formula	symmetry	system	theory	remark	result
the gas-phase dissociative electron attachment e⁻ + MoOCl(OiPr) → MoOCl + OiPr⁻	-	-	B2GP-PLYP-D3(BJ)//ωB97X-D3(BJ)	not checked against measurements	thermodynamic threshold (T = 0 K) 2.58 eV
gas-phase dissociation Hf(MeCp)Me(OMe) → HfMe(OMe) + MeCp	-	-	B2GP-PLYP-D3(BJ)//ωB97X-D3(BJ)	not checked against measurements	D_0 4.52 eV
*CHCHO → *C2H2 + *O over Pt(111)	-	-	r2SCAN+rVV10//rev-vdW-DF2	not checked against measurements	ΔE of reaction with adsorbates at infinite separation 0.22 eV
acetylacetone (enol) adsorbed on bare β-Mo2N(001)	-	coverage 0.69 × 10¹⁴ cm⁻², molecular state	r2SCAN+rVV10	this method missed its lab check; the surface is metastable, as it has a lower form	electronic adsorption energy ΔE_ads, exothermic negative -3.00 eV
SiBr3CH3/MoSi2(10-11) (hexagonal phase, Si termination)	-	-	rev-vdW-DF2	-	ΔZPE of adsorption 0.01 eV; total net Bader charge summed over the adsorbate atoms -0.02 e; work function shift on adsorption at 1 adsorbate per 1.07 nm² -0.16 eV; highest-frequency harmonic mode of the adsorbate 3035 1/cm
hexagonal silicon carbide	P63mc	cubic stacking inclusion, four layers thick, on (0001), upper and lower faces combined	PBEsol on r2SCAN geometries	not checked against measurements	fault energy per unit area -43.8 mJ/m²
gas-phase dissociative ionization e⁻ + NEtMe → CH3CH2NCH2 + H⁺ + 2 e⁻	-	parent molecule: ethylmethylaminyl radical	ωB97M-V//ωB97X-D3(BJ)	not checked against measurements	thermodynamic threshold (T = 0 K) 14.92 eV
aqueous cleavage of the Ge-Ge bond of Ge(OGeH3)3-GeH3 (a cluster model of germanium under its native oxide) by OH⁻	-	3 added explicit waters, c(etchant) = 1 mol/L, along the associative path	ωB97M-V/SMD//B3LYP-D4	this method missed its lab check	electronic complexation energy (reactant complex minus separated reactants) -42.9 kJ mol⁻¹; relative electronic energy of TS1 (Ge–O bond forming, separated reactants = 0) -26.8 kJ mol⁻¹; electronic energy of INT1 (adduct) relative to the isolated reactants -68.5 kJ mol⁻¹; electronic energy of transition state 2, where the germanium–germanium bond breaks, relative to infinitely separated reactants -2.8 kJ mol⁻¹; electronic energy of the second intermediate (bond cleaved, new group on the central atom) relative to the separated reactants -14.6 kJ mol⁻¹; electronic energy of TS3 (H transfer) relative to the separated reactants 14.7 kJ mol⁻¹